Calculated properties

Q: What does r2SCAN give for Sc2Mg2Tc (space group I4/mmm)?
A: The wavelength (dip in reflectance) is 420 nm and the reflectance (dip in reflectance) is 48 %.

Q: What does r2SCAN give for SrCa₃Mg (space group Pm3̄m)?
A: The volume is 41.1 Å³/atom.

Task: estimate the r2SCAN result for Mn₂VGe (space group Fm3̄m).
Answer: magnetic moment 1.23 μB/atom

Task: estimate the r2SCAN result for Heusler LuCu₂In.
Answer: states at the Fermi level 0.33 per eV per atom

Task: estimate the r2SCAN result for BaGa2Ge2O8 (space group C2/c).
Answer: energy above hull 16 meV/atom, cohesive energy 5.14 eV/atom and density 4.44 g/cm³

Task: estimate the r2SCAN result for LaIrIn₄ (space group Cmcm).
Answer: states at Fermi level with spin-orbit coupling 0.34 per eV per atom

Task: estimate the r2SCAN+rVV10 result for CrO₃ (space group Pmc2₁).
Answer: field gradient Vzz (Cr) 5.51 ×10²¹ V/m², field gradient's asymmetry (Cr) 0.08, quadrupole coupling size (Cr) 20.0 MHz and highest NQR line (Cr) 10.0 MHz

Q: What does r2SCAN give for La₃Pd₂Ag₃ (space group Cmcm)?
A: The mean Bader charge (La) is 1.44 e, the mean Bader charge (Pd) is -1.02 e and the mean Bader charge (Ag) is -0.76 e.

Task: estimate the r2SCAN+rVV10 result for Cs2Ag2ThSe4 (space group C2/m).
Answer: volume 30.4 Å³/atom

Q: What does r2SCAN+rVV10 give for Pb₂HgI₄ (space group R3̄m)?
A: The formation energy is -0.57 eV/atom.

Task: estimate the r2SCAN+U result for MgTi₂O₄ (space group P2₁).
Answer: distance to the next valence band of its spin 0.00 eV

Q: What does r2SCAN give for TiCuZnSn (space group Pmmm) (remark: metallic, and in good metals electrons carry most of the heat)?
A: The bulk over shear modulus is 1.78, the longitudinal sound speed is 5.15 km/s, the transverse sound speed is 2.92 km/s, the mean sound speed is 3.25 km/s, the Debye temperature is 385 K and the minimum lattice thermal conductivity is 0.97 W/(m K).

Task: estimate the r2SCAN result for MnNi₂AuN (space group P4/mmm).
Answer: nearest neighbours (Ni–N) 1.92 Å, nearest neighbours (Mn–N) 1.96 Å and nearest neighbours (Mn–Au) 2.72 Å

Task: estimate the r2SCAN result for BaYZn₂Ge₂ (space group P6₃/mmc).
Answer: mean Bader charge (Ba) 1.19 e, mean Bader charge (Y) 1.70 e, mean Bader charge (Zn) -0.26 e and mean Bader charge (Ge) -1.18 e

Task: estimate the r2SCAN result for CaY₃Co₈P₈ (space group P4/mmm).
Answer: states at the Fermi level per eV per atom of its element (Ca 3d) 0.19, states at the Fermi level per eV per atom of its element (Y 4d) 0.38, states at the Fermi level per eV per atom of its element (Co 3d) 0.50 and states at the Fermi level per eV per atom of its element (P 3p) 0.16

Q: What does r2SCAN give for V₄CrGa (space group C2/m)?
A: The field gradient Vzz (Cr) is 3.11 ×10²¹ V/m², the field gradient's asymmetry (Cr) is 0.36, the quadrupole coupling size (Cr) is 11.3 MHz, the highest NQR line (Cr) is 5.76 MHz, the field gradient Vzz (Ga) is 1.02 ×10²¹ V/m² and the field gradient's asymmetry (Ga) is 0.46.